First-principles data

OH adsorbed on amorphous InGaZnO4 with 6.9 OH per nm², 0.86 intact molecules per nm² by HSE06-D3//r2SCAN+rVV10 (remark: not checked against measurements; one small patch, and a learned potential made the glass; the surface is metastable, as it has a lower form) -> adsorption energy E_ads (negative = exothermic) -1.00 eV
AlMe2Cl adsorbed on bare α-Al2O3(0001), 0.73 intact molecules per nm² by rev-vdW-DF2//r2SCAN+rVV10 (remark: not checked against measurements; counts from the monomer, though the vapour can be largely dimers) -> adsorption energy E_ads (negative = exothermic) -4.02 eV
SiMe3Cl adsorbed on bare β-Ga2O3(010), 0.73 intact molecules per nm² by ωB97M-V//r2SCAN+rVV10 (remark: not checked against measurements; the surface is metastable, as it has a lower form; at best metastable, as a reacted form is lower in r2SCAN+rVV10) -> adsorption energy E_ads (negative = exothermic) -1.16 eV
adsorbed TaBr3 species on the N-terminated (10-11) facet of ε-phase TaN by r2SCAN+rVV10//rev-vdW-DF2 (remark: the same calculation in rev-vdW-DF2 missed its lab check) -> E_ads (negative if bound) -6.17 eV, formation energy w.r.t. Ta(s) + HBr(g) + H2(g) -6.35 eV
atomic Cl adsorbed on Si(110), with one H on each top Si atom, coverage 0.80 per nm² by RPBE-D3//r2SCAN+rVV10 (remark: not checked against measurements; a bond of the surface opens) -> adsorption energy E_ads (negative = exothermic) -1.72 eV, ΔE_ads relative to ½ Cl2(g) -0.43 eV
HCHO adsorbed on RhAl(110) exposing both Al and Rh atoms by RPBE//rev-vdW-DF2 (remark: the same calculation in rev-vdW-DF2 missed its lab check) -> E_ads (negative if bound) -0.47 eV, ΔE_f (vs. CH4(g), H2O(g), H2(g)) 1.90 eV
H2S adsorbed on bare Cu(111), coverage 1.14 per nm², intact by RPBE (remark: the same calculation in r2SCAN+rVV10 missed its lab check) -> adsorption energy E_ads (negative = exothermic) -0.03 eV
MoO3/Mo(110) by RPBE//rev-vdW-DF2 (remark: the same calculation in rev-vdW-DF2 missed its lab check; some starts fell apart, so it may be short-lived) -> E_ads (negative if bound) -4.48 eV, formation energy w.r.t. Mo(s) + H2O(g) + H2(g) -1.94 eV
NH3 adsorbed on N/Ti-terminated TiN(100) by optB88-vdW//rev-vdW-DF2 (remark: the same calculation in rev-vdW-DF2 missed its lab check) -> E_ads (negative if bound) -0.89 eV
Al(Me-amd)I2 surface species on Al/Co-terminated CoAl(110), Me-amd: N,N'-dimethylacetamidinate by rev-vdW-DF2 (remark: this method missed its lab check; an adsorbate has partly split) -> E_ads (negative if bound) -3.51 eV, E_form (ref. Al(s), CH4(g), NH3(g), HI(g), H2(g)) -2.32 eV
MoOBr3 adsorbed on Mo/N-terminated β-Mo2N(001) by optB88-vdW//rev-vdW-DF2 (remark: the same calculation in rev-vdW-DF2 missed its lab check) -> E_ads (negative if bound) -5.65 eV, formation energy taking Mo(s), HBr(g), H2O(g) and H2(g) as the reference states -6.68 eV
Zr(NMe2)4 adsorbed on Ru(0001), with a full layer of H in fcc hollows, coverage 0.99 per nm², intact by r2SCAN+rVV10 (remark: not checked against measurements; partly dissociated, with a bond stretched by over 18%; a bond of the surface opens) -> adsorption energy E_ads (negative = exothermic) -1.77 eV
atomic O adsorbed on a free monolayer of MoS2, with one top S in 16 missing, coverage 0.72 per nm² by HSE06-D3//r2SCAN+rVV10 (remark: not checked against measurements) -> adsorption energy E_ads (negative = exothermic) -6.84 eV, ΔE_ads relative to ½ O2(g) -4.13 eV
Zr(NMe2)4 adsorbed on Ge(100)-(2×1), with one H on each dimer atom, 0.78 intact molecules per nm² by HSE06-D3//r2SCAN+rVV10 (remark: not checked against measurements) -> adsorption energy E_ads (negative = exothermic) -0.86 eV
CF/m-HfO2(-111) adsorption system, fluorinated surface with 18.3 fluorine atoms/nm², 0.76 intact molecules per nm² by RPBE-D3//r2SCAN+rVV10 (remark: not checked against measurements; the surface is metastable, as it has a lower form; at best metastable, as a reacted form is lower in r2SCAN+rVV10; a bond of the surface opens) -> adsorption energy E_ads (negative = exothermic) -0.83 eV
NbCl5(ads) on bare monoclinic-phase ZrO2(-111), 0.75 intact molecules per nm² by RPBE-D3//r2SCAN+rVV10 (remark: not checked against measurements) -> adsorption energy E_ads (negative = exothermic) -2.76 eV
CH4 adsorbed on the CH3-precovered Al-terminated θ-CuAl2(001) surface (8.2 CH3/nm²), supercell area of 1.46 nm² by optB88-vdW//rev-vdW-DF2 (remark: the same calculation in rev-vdW-DF2 missed its lab check on clean surfaces) -> E_ads (negative if bound) -0.18 eV, change in adsorption energy relative to the clean surface (positive = weaker binding) -0.02 eV
SF6 adsorbed on α-cristobalite SiO2(101) with 4.9 single silanols per nm², coverage 0.61 per nm², intact by r2SCAN+rVV10 (remark: this method missed its lab check) -> adsorption energy E_ads (negative = exothermic) -0.30 eV
MoO2Cl2 adsorbed on Si0.5Ge0.5(100)-(2×1), with one H on each dimer atom, coverage 0.82 per nm², intact by RPBE-D3//r2SCAN+rVV10 (remark: not checked against measurements; one random arrangement of the alloy; at best metastable, as a reacted form is lower in r2SCAN+rVV10) -> adsorption energy E_ads (negative = exothermic) -0.47 eV
RuCp2 adsorbed on hydroxylated wurtzite ZnO(0001), with 5.6 bridging OH per nm², 0.92 intact molecules per nm² by ωB97M-V//r2SCAN+rVV10 (remark: not checked against measurements; the slab has an unscreened polarization field) -> adsorption energy E_ads (negative = exothermic) -0.80 eV
HCHO adsorbed on Ir(111) precovered with 3.9 CH per nm², 1.03 nm² cell by optB88-vdW//rev-vdW-DF2 (remark: the same calculation in rev-vdW-DF2 missed its lab check on clean surfaces) -> E_ads (negative if bound) -0.83 eV
H2O adsorbed on 4H-SiC(000-1), with one H on each top C atom, coverage 1.02 per nm², intact by RPA+rSE@PBEsol//r2SCAN+rVV10 (remark: not checked against measurements) -> adsorption energy E_ads (negative = exothermic) -0.14 eV
pyridine adsorbed on GaN(0001), with NH2 on three in four of the top Ga atoms and NH3 on the rest, 0.95 intact molecules per nm² by ωB97M-V//r2SCAN+rVV10 (remark: not checked against measurements; the slab has an unscreened polarization field) -> adsorption energy E_ads (negative = exothermic) -0.57 eV
trimethyl(pyrrolidino)silane adsorbed on hydroxylated anatase TiO2(001), with 4.7 terminal OH per nm², 0.78 intact molecules per nm² by RPBE-D3//r2SCAN+rVV10 (remark: not checked against measurements; the real surface's reconstruction is left out; at best metastable, as a reacted form is lower in r2SCAN+rVV10) -> adsorption energy E_ads (negative = exothermic) -1.03 eV